| crystal | symmetry | system | method | isomer shift (IS) at the Ir site relative to Ir metal [mm/s] |
|---|---|---|---|---|
| IrLi6O6 | R-3 | Ir-193 Mossbauer data | r2SCAN meta-GGA | 0.98 |